DFT results

[r2SCAN] Sr₂Pd₄AuGa₃ (P4̄m2), neutral gold self-interstitial (Auᵢ), 30-atom cell (remark: doubtful: a label or description may not fit the structure that was computed): density of states within about 0.4 eV of the Fermi energy = 0.409 states/eV per atom
[HSE06] LiScHf₂O₆ (R3), cobalt dopant on a lithium site (Co_Li), 1 in 4 (remark: doubtful): calculated largest spacing between adjacent energy levels near the Fermi level = 2.611 eV
[HSE06] Li2AgTlCl6 (R3), Sn substituting for Tl, 1 in 4 (remark: doubtful: a missing or small moment may come from starting with too little spin, or none): substitution energy E_sub = -0.38 eV
[PBEsol] BaPdZnSb2 (P4/nmm), (110) surface, 7.1 Å film: electron work function = 3.85 eV
[HSE06] In₃N₂As (P3m1): density of states within about 0.4 eV of the Fermi energy = 0.102 states/eV per atom
[r2SCAN] CdCr₂SnO₆ (R3), indium dopant on a cadmium site (In_Cd), 1 in 4: cell length a = 5.274 Å, cell length c = 13.93 Å, mean distance between the dopant and its 6 nearest neighbours = 2.215 Å, ΔV_atom/V_atom = 0.719 %
[r2SCAN+D3(BJ)] Sn2S3Te (P1), neutral Te vacancy (site 2 of 2), 24-atom cell, from the pure elements: formation energy = 0.70 eV
[r2SCAN] Ir5InGa4 (P4/mmm), (110) surface, 4.2 Å film: electron work function = 4.79 eV
[SG4] Zn₄Si₄Bi₆SbP (P1): formation energy per atom = 0.22 eV per atom
[HSE06] KNaMoO2F4 (P4/nmm), (100) surface, 12.0 Å film (remark: doubtful: the cells may differ in a second way, such as a distortion that only some of them made, so their differences needn't come from the stated change): electron affinity (EA) = 3.55 eV
[GW (G₀W₀@r2SCAN)] thortveitite (Sc₂Si₂O₇) (C2/m), lithium dopant on a silicon site (Li_Si), 1 in 6: calculated largest spacing between adjacent energy levels near the Fermi level = 4.022 eV, calculated ε(lowest unoccupied) − ε(highest occupied) = 1.951 eV
[HSE06] CaMgAgInSe₄ (I4̄): V/N = 29.4 Å^3/atom